Computed values

non-crystalline Ga-Zn oxide of metal composition Ga:Zn = 2:1, Ga atom (neighbours O at 1.83, 1.85 and 1.85 Å; nearest metal Ga at 2.81 Å; 3.41 Å from the defect) with the most spin in its sphere at an O vacancy holding one H (charge 0; as H on metal; the missing O was bonded to 2 Ga and 1 Zn; nearest metals Ga at 1.6 Å, Zn at 1.8 Å, Ga at 3.0 Å, Zn at 3.3 Å and Ga at 3.4 Å) | HSE06 on r2SCAN geometries (remark: not checked against measurements; a learned potential made the glass; this method's Ga and In couplings were 30 to 70% too small in two measured radicals; the isotropic part lacks core polarization; this form is never the stable one in HSE06) | isotropic average Tr(A)/3 of the ⁶⁹Ga hyperfine tensor: 1432 MHz | smallest-magnitude ⁶⁹Ga A-tensor principal value: 1365 MHz | principal ⁶⁹Ga HFCC (middle in magnitude): 1368 MHz | ⁶⁹Ga hyperfine coupling Azz (largest-magnitude principal value): 1562 MHz
a-InGaZnO (In:Ga:Zn = 1:4:1), Ga atom (neighbours O at 1.87, 1.87, 1.89, 2.00 and 2.26 Å; nearest metal Ga at 3.09 Å; 4.48 Å from the defect) at an O vacancy with one H 2.3 Å away (charge 0; as H on metal; the missing O was bonded to 1 In and 2 Ga; the metals nearest to the vacant site are Ga at 1.7 Å, Ga at 2.0 Å, In at 2.2 Å, Zn at 3.1 Å and Ga at 3.2 Å) | r²SCAN (remark: not checked against measurements; a learned potential made the glass; this method's Ga and In couplings were 30 to 70% too small in two measured radicals; the isotropic part lacks core polarization; this form is never the stable one in HSE06) | isotropic average Tr(A)/3 of the ⁶⁹Ga hyperfine tensor: 94.6 MHz | smallest-magnitude ⁶⁹Ga A-tensor principal value: 92.2 MHz | principal ⁶⁹Ga HFCC (middle in magnitude): 92.8 MHz | ⁶⁹Ga hyperfine coupling Azz (largest-magnitude principal value): 98.8 MHz
non-crystalline In-Ga oxide of metal composition In:Ga = 1:5, Ga atom (neighbours O at 1.79, 1.83, 1.85 and 1.90 Å; nearest metal Ga at 2.89 Å; 3.77 Å from the defect) at an O vacancy holding one H (charge 0; as H on metal; the missing O was bonded to 1 In and 2 Ga; nearest metals Ga at 1.7 Å, In at 1.9 Å, Ga at 2.3 Å, Ga at 3.3 Å and In at 3.4 Å) | LAK on r2SCAN geometries (remark: not checked against measurements; a learned potential made the glass; the isotropic part lacks core polarization; this form is never the stable one in HSE06) | isotropic average Tr(A)/3 of the ⁶⁹Ga hyperfine tensor: 74.6 MHz | smallest-magnitude ⁶⁹Ga A-tensor principal value: 70.9 MHz | principal ⁶⁹Ga HFCC (middle in magnitude): 71.8 MHz | ⁶⁹Ga hyperfine coupling Azz (largest-magnitude principal value): 81.2 MHz
amorphous Ga-Zn oxide (Ga:Zn = 1:2), Ga atom (neighbours O at 1.77, 1.78 and 1.80 Å; nearest metal Zn at 3.19 Å; 2.34 Å from the defect) at an O vacancy (charge +1; the missing O was bonded to 3 Ga and 1 Zn; nearest metals Ga at 1.7 Å, Ga at 1.9 Å, Ga at 2.3 Å, Zn at 2.4 Å and Ga at 3.1 Å) | HSE06 on r2SCAN geometries (remark: not checked against measurements; a learned potential made the glass; this method's Ga and In couplings were 30 to 70% too small in two measured radicals; the isotropic part lacks core polarization; this form is never the stable one in HSE06) | isotropic average Tr(A)/3 of the ⁶⁹Ga hyperfine tensor: -12.3 MHz | smallest-magnitude ⁶⁹Ga A-tensor principal value: -7.1 MHz | principal ⁶⁹Ga HFCC (middle in magnitude): -14.5 MHz | ⁶⁹Ga hyperfine coupling Azz (largest-magnitude principal value): -15.4 MHz
non-crystalline Ga-Zn oxide of metal composition Ga:Zn = 5:1, Ga atom (neighbours O at 1.87, 1.88 and 1.90 Å; nearest metal Ga at 2.86 Å; 1.7 Å from the defect) with the most spin in its sphere at an O vacancy with one H 2.9 Å away (charge 0; as H on metal; the missing O was bonded to 3 Ga; the metals nearest to the vacant site are Ga at 1.7 Å, Ga at 1.8 Å, Ga at 2.2 Å, Ga at 3.4 Å and Ga at 3.4 Å) | HSE06 on r2SCAN geometries (remark: not checked against measurements; a learned potential made the glass; this method's Ga and In couplings were 30 to 70% too small in two measured radicals; the isotropic part lacks core polarization; this form is never the stable one in HSE06) | isotropic average Tr(A)/3 of the ⁶⁹Ga hyperfine tensor: 2379 MHz | smallest-magnitude ⁶⁹Ga A-tensor principal value: 2306 MHz | principal ⁶⁹Ga HFCC (middle in magnitude): 2308 MHz | ⁶⁹Ga hyperfine coupling Azz (largest-magnitude principal value): 2522 MHz
non-crystalline In-Ga oxide of metal composition In:Ga = 1:2, Ga atom (neighbours O at 1.85, 1.85, 1.87 and 1.90 Å; nearest metal In at 2.97 Å; 3.08 Å from the defect) at an O vacancy holding one H (charge 0; as H on metal; the missing O was bonded to 3 Ga; nearest metals Ga at 1.6 Å, Ga at 2.2 Å, Ga at 2.6 Å, Ga at 2.8 Å and Ga at 3.1 Å) | r²SCAN (remark: not checked against measurements; a learned potential made the glass; this method's Ga and In couplings were 30 to 70% too small in two measured radicals; the isotropic part lacks core polarization; this form is never the stable one in HSE06) | isotropic average Tr(A)/3 of the ⁶⁹Ga hyperfine tensor: 19.0 MHz | smallest-magnitude ⁶⁹Ga A-tensor principal value: 17.8 MHz | principal ⁶⁹Ga HFCC (middle in magnitude): 18.1 MHz | ⁶⁹Ga hyperfine coupling Azz (largest-magnitude principal value): 21.1 MHz
a-InGaZnO4 at a low density of 5.24 g/cm³, Ga atom (neighbours O at 1.84, 1.85 and 1.85 Å; H at 1.67 Å; nearest metal Zn at 2.86 Å; 1.67 Å from the defect) at an O vacancy holding one H (charge 0; as H on metal; the missing O was bonded to 2 Ga and 1 Zn; nearest metals Ga at 2.1 Å, Ga at 2.5 Å, Zn at 2.7 Å, Ga at 3.4 Å and In at 3.4 Å) | LAK on r2SCAN geometries (remark: not checked against measurements; a learned potential made the glass; the isotropic part lacks core polarization; this form is never the stable one in HSE06) | isotropic average Tr(A)/3 of the ⁶⁹Ga hyperfine tensor: 294 MHz | smallest-magnitude ⁶⁹Ga A-tensor principal value: 278 MHz | principal ⁶⁹Ga HFCC (middle in magnitude): 279 MHz | ⁶⁹Ga hyperfine coupling Azz (largest-magnitude principal value): 324 MHz
glassy Ga2O3, Ga atom (neighbours O at 1.86, 1.90, 1.92, 1.97 and 1.99 Å; nearest metal Ga at 2.95 Å; 3.68 Å from the defect) at an O vacancy holding one H (charge 0; as H on metal; the missing O was bonded to 3 Ga; nearest metals Ga at 1.9 Å, Ga at 2.2 Å, Ga at 2.3 Å, Ga at 3.0 Å and Ga at 3.5 Å) | LAK on r2SCAN geometries (remark: not checked against measurements; a learned potential made the glass; the isotropic part lacks core polarization; this form is never the stable one in HSE06) | isotropic average Tr(A)/3 of the ⁶⁹Ga hyperfine tensor: 32.7 MHz | smallest-magnitude ⁶⁹Ga A-tensor principal value: 30.2 MHz | principal ⁶⁹Ga HFCC (middle in magnitude): 30.9 MHz | ⁶⁹Ga hyperfine coupling Azz (largest-magnitude principal value): 37.0 MHz
a-InGaZnO (In:Ga:Zn = 1:3:2), metal with the most spin at an O vacancy (charge +1) | HSE06 on r2SCAN geometries (remark: not checked against measurements; a learned potential made the glass; this method's Ga and In couplings were 30 to 70% too small in two measured radicals; the isotropic part lacks core polarization; such forms are almost never the stable ones; some sites may ionize in a larger cell) | average Fermi contact coupling A_iso of ⁶⁹Ga over the 26 sites where that is Ga: 1685 MHz | minimum isotropic ⁶⁹Ga HFC over 26 sites where that is Ga: 679 MHz | highest isotropic ⁶⁹Ga hyperfine coupling constant among 26 sites where that is Ga: 3077 MHz | variation (1σ) of the isotropic hyperfine coupling constant of the ⁶⁹Ga nucleus over 26 sites where that metal is Ga: 729 MHz
amorphous Ga-Zn oxide (Ga:Zn = 1:1), Ga atom (neighbours O at 1.87, 1.89, 1.92, 1.95 and 2.19 Å; nearest metal Zn at 2.85 Å; 4.44 Å from the defect) at an O vacancy holding one H (charge 0; as H on metal; the missing O was bonded to 2 Ga and 1 Zn; nearest metals Ga at 1.8 Å, Ga at 1.8 Å, Ga at 3.5 Å, Zn at 3.6 Å and Zn at 3.6 Å) | HSE06 on r2SCAN geometries (remark: not checked against measurements; a learned potential made the glass; this method's Ga and In couplings were 30 to 70% too small in two measured radicals; the isotropic part lacks core polarization; this form is never the stable one in HSE06) | isotropic average Tr(A)/3 of the ⁶⁹Ga hyperfine tensor: 41.8 MHz | smallest-magnitude ⁶⁹Ga A-tensor principal value: 40.6 MHz | principal ⁶⁹Ga HFCC (middle in magnitude): 41.0 MHz | ⁶⁹Ga hyperfine coupling Azz (largest-magnitude principal value): 43.7 MHz
a-InGaZnO (In:Ga:Zn = 2:1:2), Ga atom (neighbours O at 1.84, 1.90, 1.93 and 1.98 Å; H at 1.89 Å; nearest metal Zn at 2.89 Å; 1.89 Å from the defect) at an O vacancy holding one H (charge 0; as H on metal; the missing O was bonded to 2 In and 1 Ga; nearest metals Ga at 1.6 Å, In at 1.7 Å, Ga at 3.3 Å, In at 3.4 Å and Zn at 3.5 Å) | LAK on r2SCAN geometries (remark: not checked against measurements; a learned potential made the glass; it may ionize in a larger cell; the isotropic part lacks core polarization; this form is never the stable one in HSE06) | isotropic average Tr(A)/3 of the ⁶⁹Ga hyperfine tensor: 40.6 MHz | smallest-magnitude ⁶⁹Ga A-tensor principal value: 33.9 MHz | principal ⁶⁹Ga HFCC (middle in magnitude): 35.1 MHz | ⁶⁹Ga hyperfine coupling Azz (largest-magnitude principal value): 52.8 MHz
non-crystalline In-Ga oxide of metal composition In:Ga = 1:1, Ga atom (neighbours O at 1.84, 1.84 and 1.91 Å; H at 1.61 Å; nearest metal Ga at 3.20 Å; 1.61 Å from the defect) at an O vacancy holding one H (charge 0; as H on metal; the missing O was bonded to 1 In and 2 Ga; nearest metals Ga at 1.8 Å, In at 2.1 Å, Ga at 2.8 Å, In at 3.5 Å and Ga at 3.7 Å) | HSE06 on r2SCAN geometries (remark: not checked against measurements; a learned potential made the glass; it may ionize in a larger cell; this method's Ga and In couplings were 30 to 70% too small in two measured radicals; the isotropic part lacks core polarization; this form is never the stable one in HSE06) | isotropic average Tr(A)/3 of the ⁶⁹Ga hyperfine tensor: 31.2 MHz | smallest-magnitude ⁶⁹Ga A-tensor principal value: 26.4 MHz | principal ⁶⁹Ga HFCC (middle in magnitude): 26.8 MHz | ⁶⁹Ga hyperfine coupling Azz (largest-magnitude principal value): 40.4 MHz